Simulation summary

crystal  symmetry  system  theory  computed minimum vertical band gap [eV]
AuGaSTe  I212121  on the lattice of AgGaSTe  HISS  1.091
AlAsSiSe  P3m1  -  DD-RSH-CAM  2.654